Calculated properties

a-InGaZnO₄ cooled at a rate of 270 × 10¹² K/s, O atom (bonded to 1 In, 1 Ga and 2 Zn; 3.81 Å from the defect) at interstitial H (charge -1; as a hydroxyl; nearest metals Zn at 2.6 Å, Zn at 2.7 Å, Zn at 2.8 Å, In at 2.9 Å and In at 3.3 Å) / HSE06 on r²SCAN geometries (remark: such values missed their lab check; a learned potential made the glass; metals trap two of the electrons, and in HSE06 such forms are almost never as stable as charge +1; includes a lasting rearrangement of the glass) / quadrupole coupling C_Q of ¹⁷O -2.89 MHz
a-InGaZnO (In:Ga:Zn = 2:1:2), O atom (bonded to 2 In and 1 Zn; 3.91 Å from the defect) at an O vacancy (charge 0; the missing O was bonded to 1 In, 1 Ga and 1 Zn; nearest metals Zn at 1.7 Å, In at 1.8 Å, Ga at 2.4 Å, Zn at 2.9 Å and In at 3.2 Å) / HSE06 on r²SCAN geometries (remark: such values missed their lab check; a learned potential made the glass) / quadrupole coupling C_Q of ¹⁷O 2.34 MHz
amorphous In-Ga-Zn oxide (In:Ga:Zn = 2:1:1), O atom (bonded to 2 In and 1 Zn at 1.91 to 2.09 Å), defect-free, quenched sample 7 / HSE06 on r²SCAN geometries (remark: such values missed their lab check; a learned potential made the glass) / quadrupole coupling C_Q of ¹⁷O 4.65 MHz
amorphous In2O3, O atom (bonded to 3 In; 3.19 Å from the defect) at interstitial H (charge -1; as a hydroxyl; nearest metals In at 2.6 Å, In at 2.7 Å, In at 3.0 Å, In at 3.2 Å and In at 3.2 Å) / LAK on r²SCAN geometries (remark: such values missed their lab check; a learned potential made the glass; it may ionize in a larger cell; metals trap two of the electrons, and in HSE06 such forms are almost never as stable as charge +1; includes a lasting rearrangement of the glass) / quadrupole coupling C_Q of ¹⁷O 3.58 MHz
a-InGaZnO (In:Ga:Zn = 1:3:6), O atom (bonded to 1 Ga and 2 Zn; to 1 Ga and 3 Zn without the defect; 2.98 Å from the defect) at interstitial H (charge +1; as a hydroxyl; nearest metals Zn at 2.4 Å, Ga at 2.5 Å, Zn at 2.6 Å, Zn at 2.8 Å and Zn at 2.9 Å) / r2SCAN (remark: such values missed their lab check; a learned potential made the glass) / quadrupole coupling C_Q of ¹⁷O 3.82 MHz / field-gradient asymmetry η 0.68
a-InGaZnO (In:Ga:Zn = 10:1:1), O atom (bonded to 3 In and 1 Zn at 1.97 to 2.43 Å), quenched, defect-free, sample ID 3 / r²SCAN with semicore states (remark: such values missed their lab check; a learned potential made the glass) / quadrupole coupling C_Q of ¹⁷O 3.08 MHz
a-InGaZnO (In:Ga:Zn = 2:2:1), O atom (bonded to 1 Ga and 2 Zn; to 1 Ga and 3 Zn without the defect; 1.49 Å from the defect) at interstitial H (charge +1; as a hydroxyl; nearest metals Ga at 2.3 Å, Ga at 2.3 Å, Zn at 2.4 Å, Zn at 2.5 Å and In at 2.6 Å) / LAK on r²SCAN geometries (remark: such values missed their lab check; a learned potential made the glass; includes a lasting rearrangement of the glass; the sign means little, as η is near 1) / quadrupole coupling C_Q of ¹⁷O -3.23 MHz
amorphous In-Ga-Zn oxide (In:Ga:Zn = 5:1:6), O atom (bonded to 2 In and 1 Zn; 1.56 Å from the defect) at an O vacancy holding two H (charge +2; as one H on metal and a hydroxyl; the missing O was bonded to 1 In, 1 Ga and 1 Zn; nearest metals Zn at 1.7 Å, Ga at 2.0 Å, In at 2.8 Å, Zn at 3.3 Å and Zn at 3.3 Å) / LAK on r²SCAN geometries (remark: such values missed their lab check; a learned potential made the glass) / quadrupole coupling C_Q of ¹⁷O 2.25 MHz
a-InGaZnO (In:Ga:Zn = 4:2:3), O atom (bonded to 1 In, 2 Ga and 1 Zn; 2.84 Å from the defect) at an O vacancy holding two H (charge +2; as one H on metal and a hydroxyl; the missing O was bonded to 2 In and 2 Ga; nearest metals Ga at 1.8 Å, Ga at 2.2 Å, In at 2.4 Å, In at 2.5 Å and Zn at 3.5 Å) / LAK on r²SCAN geometries (remark: such values missed their lab check; a learned potential made the glass) / quadrupole coupling C_Q of ¹⁷O -2.93 MHz
amorphous In-Ga oxide (In:Ga = 1:1), O atom (bonded to 3 In; 3.32 Å from the defect) at an O vacancy (charge 0; the missing O was bonded to 1 In and 2 Ga; nearest metals Ga at 1.5 Å, Ga at 1.6 Å, In at 2.3 Å, In at 3.5 Å and Ga at 3.6 Å) / HSE06 on r²SCAN geometries (remark: such values missed their lab check; a learned potential made the glass; includes a lasting rearrangement of the glass) / quadrupole coupling C_Q of ¹⁷O 4.85 MHz
amorphous In-Ga oxide (In:Ga = 1:5), O atom (bonded to 1 In and 2 Ga; 2.97 Å from the defect) at an O vacancy (charge +2; the missing O was bonded to 3 Ga; nearest metals Ga at 2.0 Å, Ga at 2.1 Å, Ga at 2.5 Å, In at 3.0 Å and Ga at 3.3 Å) / r2SCAN (remark: such values missed their lab check; a learned potential made the glass; the sign means little, as η is near 1) / quadrupole coupling C_Q of ¹⁷O 5.30 MHz / field-gradient asymmetry η 0.94
am-Ga₂O₃, O atom (bonded to 3 Ga; 3.02 Å from the defect) at an O vacancy holding two H (charge +2; as one H on metal and a hydroxyl; the missing O was bonded to 3 Ga; nearest metals Ga at 1.8 Å, Ga at 1.8 Å, Ga at 2.6 Å, Ga at 3.1 Å and Ga at 3.5 Å) / r2SCAN (remark: such values missed their lab check; a learned potential made the glass) / quadrupole coupling C_Q of ¹⁷O 5.89 MHz / field-gradient asymmetry η 0.24
amorphous Ga-Zn oxide (Ga:Zn = 1:2), O atom (bonded to 1 Ga and 3 Zn; 3.46 Å from the defect) at interstitial H (charge -1; as a hydroxyl; nearest metals Ga at 2.3 Å, Zn at 2.3 Å, Zn at 2.4 Å, Zn at 2.6 Å and Zn at 2.7 Å) / r2SCAN (remark: such values missed their lab check; a learned potential made the glass; metals trap two of the electrons, and in HSE06 such forms are almost never as stable as charge +1; includes a lasting rearrangement of the glass) / quadrupole coupling C_Q of ¹⁷O -1.45 MHz / field-gradient asymmetry η 0.62
amorphous oxide of In and Ga in the atomic ratio 3:1, O atom (bonded to 3 In and 1 Ga; to 2 In and 1 Ga without the defect; 2.70 Å from the defect) at an O vacancy (charge +2; the missing O was bonded to 4 In and 1 Ga; nearest metals Ga at 2.2 Å, In at 2.2 Å, In at 2.4 Å, In at 2.5 Å and In at 2.6 Å) / r2SCAN (remark: such values missed their lab check; a learned potential made the glass; includes a lasting rearrangement of the glass) / quadrupole coupling C_Q of ¹⁷O 2.71 MHz / field-gradient asymmetry η 0.33
a-InGaZnO (In:Ga:Zn = 1:1:2), O atom (bonded to 2 In and 2 Zn at 1.98 to 2.21 Å), quenched, defect-free, sample ID 3 / r2SCAN (remark: such values missed their lab check; a learned potential made the glass) / quadrupole coupling C_Q of ¹⁷O 2.30 MHz / field-gradient asymmetry η 0.83
a-InGaZnO (In:Ga:Zn = 3:1:1), O atom (bonded to 2 In, 1 Ga and 1 Zn; 3.10 Å from the defect) at interstitial H (charge -1; as H on metal; nearest metals Zn at 1.7 Å, In at 1.9 Å, Zn at 2.5 Å, Ga at 3.0 Å and In at 3.1 Å) / HSE06 on r²SCAN geometries (remark: such values missed their lab check; a learned potential made the glass; usually not the lowest form at this charge) / quadrupole coupling C_Q of ¹⁷O 2.26 MHz
amorphous In-Ga-Zn oxide (In:Ga:Zn = 1:3:2), O atom (bonded to 1 In and 2 Ga at 1.86 to 2.18 Å), defect-free, quenched sample 3 / r²SCAN with semicore states (remark: such values missed their lab check; a learned potential made the glass) / quadrupole coupling C_Q of ¹⁷O 4.57 MHz
amorphous oxide of In and Zn in the atomic ratio 5:1, O atom (bonded to 4 In; 3.12 Å from the defect) at interstitial H (charge -1; as a hydroxyl; nearest metals In at 2.5 Å, In at 2.6 Å, In at 2.6 Å, In at 2.7 Å and In at 3.0 Å) / LAK on r²SCAN geometries (remark: such values missed their lab check; a learned potential made the glass; it may ionize in a larger cell; metals trap two of the electrons, and in HSE06 such forms are almost never as stable as charge +1; includes a lasting rearrangement of the glass) / quadrupole coupling C_Q of ¹⁷O 3.57 MHz
amorphous In-Ga-Zn oxide (In:Ga:Zn = 5:1:3), O atom (bonded to 2 In and 2 Zn; 3.14 Å from the defect) at an O vacancy (charge +2; the missing O was bonded to 3 In and 1 Zn; nearest metals In at 2.3 Å, In at 2.7 Å, Zn at 2.7 Å, In at 2.8 Å and In at 3.4 Å) / HSE06 on r²SCAN geometries (remark: such values missed their lab check; a learned potential made the glass; includes a lasting rearrangement of the glass) / quadrupole coupling C_Q of ¹⁷O 3.29 MHz
a-InGaZnO (In:Ga:Zn = 1:2:1), O atom (bonded to 3 Ga; 3.35 Å from the defect) at an O vacancy (charge 0; the missing O was bonded to 2 Ga and 1 Zn; nearest metals Ga at 1.5 Å, Ga at 1.6 Å, Zn at 2.1 Å, Zn at 3.4 Å and Ga at 3.5 Å) / LAK on r²SCAN geometries (remark: such values missed their lab check; a learned potential made the glass) / quadrupole coupling C_Q of ¹⁷O 5.42 MHz
amorphous oxide of In and Zn in the atomic ratio 1:1, O atom (bonded to 2 In and 2 Zn; 3.76 Å from the defect) at an O vacancy (charge +2; the missing O was bonded to 2 In and 2 Zn; nearest metals Zn at 2.1 Å, In at 2.3 Å, In at 2.5 Å, Zn at 3.0 Å and Zn at 3.1 Å) / r2SCAN (remark: such values missed their lab check; a learned potential made the glass) / quadrupole coupling C_Q of ¹⁷O -2.37 MHz / field-gradient asymmetry η 0.88
a-InGaZnO (In:Ga:Zn = 3:2:1), O atom (bonded to 2 In and 1 Zn at 1.90 to 2.08 Å), quenched, defect-free, sample ID 1 / HSE06 on r²SCAN geometries (remark: such values missed their lab check; a learned potential made the glass) / quadrupole coupling C_Q of ¹⁷O 4.84 MHz